Calculated properties

We ran r2SCAN+U on BaLaNiPaO6 in Pc and found that its density is 7.53 g/cm^3 and its E_compound − E_competing phases is 96 meV/atom.
We ran r2SCAN+rVV10 on CdSe2 in Pbca and found that its density is 6.06 g/cm^3, its E_compound − E_competing phases is 38 meV/atom and its cohesive energy E_c is 2.69 eV atom⁻¹.
When Y2Au2In in P4/mbm is calculated with r2SCAN, the density is 9.74 g/cm^3, the E_compound − E_competing phases is -9 meV/atom, the cohesive energy E_c is 4.41 eV atom⁻¹ and the D(E_F) is 0.63 per eV per atom.
When Ca6Cu23 in Fm-3m is calculated with r2SCAN, the density is 6.34 g/cm^3, the E_compound − E_competing phases is 43 meV/atom, the cohesive energy E_c is 3.59 eV atom⁻¹ and the D(E_F) is 0.36 per eV per atom.
When Ca2PbF6 in I4/mmm is calculated with r2SCAN+rVV10, the density is 5.12 g/cm^3, the E_compound − E_competing phases is 22 meV/atom and the cohesive energy E_c is 5.13 eV atom⁻¹.
We ran r2SCAN on PdPtSi2 in Pmn2_1 and found that its density is 9.95 g/cm^3, its E_compound − E_competing phases is -4 meV/atom, its cohesive energy E_c is 5.39 eV atom⁻¹ and its D(E_F) is 0.23 per eV per atom.
When Mg35Se in Pm is calculated with r2SCAN, the density is 1.90 g/cm^3, the E_compound − E_competing phases is 61 meV/atom, the cohesive energy E_c is 1.76 eV atom⁻¹ and the D(E_F) is 0.36 per eV per atom.
When K3BaSrBi3S8 in R-3m is calculated with r2SCAN+rVV10, the density is 4.61 g/cm^3, the E_compound − E_competing phases is 4 meV/atom and the cohesive energy E_c is 3.78 eV atom⁻¹.
We ran r2SCAN on LaCrB4 in Pbam and found that its density is 5.89 g/cm^3, its E_compound − E_competing phases is 39 meV/atom, its cohesive energy E_c is 5.86 eV atom⁻¹ and its D(E_F) is 0.05 per eV per atom.
We ran r2SCAN on MoPt3 in Pmmn and found that its density is 18.61 g/cm^3, its E_compound − E_competing phases is 18 meV/atom, its cohesive energy E_c is 5.97 eV atom⁻¹ and its D(E_F) is 0.71 per eV per atom.
When V5Ni2Ru in P4/mmm is calculated with r2SCAN, the density is 7.70 g/cm^3, the E_compound − E_competing phases is 98 meV/atom, the cohesive energy E_c is 5.04 eV atom⁻¹ and the D(E_F) is 0.83 per eV per atom.
When CoIrZnAl in F-43m is calculated with r2SCAN, the density is 11.15 g/cm^3, the E_compound − E_competing phases is 75 meV/atom, the cohesive energy E_c is 4.70 eV atom⁻¹ and the D(E_F) is 0.23 per eV per atom.
We ran r2SCAN on TaNi5Be2 in Cmmm and found that its density is 9.45 g/cm^3, its E_compound − E_competing phases is 262 meV/atom, its cohesive energy E_c is 4.99 eV atom⁻¹ and its D(E_F) is 0.52 per eV per atom.
We ran r2SCAN+rVV10 on PdHfS2 in P3m1 and found that its density is 7.63 g/cm^3, its E_compound − E_competing phases is 161 meV/atom and its cohesive energy E_c is 5.54 eV atom⁻¹.
We ran r2SCAN on MnTcO5 in I-4 and found that its density is 4.26 g/cm^3, its E_compound − E_competing phases is 77 meV/atom and its cohesive energy E_c is 5.02 eV atom⁻¹.
We ran r2SCAN on Sc5Te4Se4 in P-1 and found that its density is 4.83 g/cm^3, its E_compound − E_competing phases is 88 meV/atom, its cohesive energy E_c is 4.59 eV atom⁻¹ and its D(E_F) is 0.11 per eV per atom.
When Li2TlMgSbSe4 in P6_3mc is calculated with r2SCAN+rVV10, the density is 5.25 g/cm^3 and the cohesive energy E_c is 3.27 eV atom⁻¹.
We ran r2SCAN+rVV10 on Mg2Pt2W3MoS16 in Cmm2 and found that its density is 4.15 g/cm^3, its E_compound − E_competing phases is 279 meV/atom and its cohesive energy E_c is 4.60 eV atom⁻¹.
We ran r2SCAN on Li3ScI6 in P31m and found that its density is 3.82 g/cm^3 and its cohesive energy E_c is 2.97 eV atom⁻¹.
We ran r2SCAN on HfMoC2 in R3m and found that its density is 10.86 g/cm^3, its E_compound − E_competing phases is 103 meV/atom, its cohesive energy E_c is 7.33 eV atom⁻¹ and its D(E_F) is 0.02 per eV per atom.
We ran r2SCAN+rVV10 on Li2BeGeSe4 in Pmn2_1 and found that its density is 4.00 g/cm^3, its E_compound − E_competing phases is 27 meV/atom and its cohesive energy E_c is 3.64 eV atom⁻¹.
When Mo2OsIr2N in P3m1 is calculated with r2SCAN, the density is 16.61 g/cm^3, the E_compound − E_competing phases is 109 meV/atom, the cohesive energy E_c is 6.69 eV atom⁻¹ and the D(E_F) is 0.43 per eV per atom.
When Mo3ZnSi5 in C2 is calculated with r2SCAN, the density is 6.71 g/cm^3, the E_compound − E_competing phases is 52 meV/atom, the cohesive energy E_c is 4.99 eV atom⁻¹ and the D(E_F) is 0.36 per eV per atom.
When YRu2Si2 in P4/nmm is calculated with r2SCAN, the density is 6.96 g/cm^3, the cohesive energy E_c is 6.04 eV atom⁻¹ and the D(E_F) is 0.558 per eV per atom.